- La3Ni2Si2B12 (space group I4/mmm): r2SCAN meta-GGA bulk modulus K 162 GPa
- NiCoO<sub>2</sub> (space group R-3m): r2SCAN meta-GGA bulk modulus K 208 GPa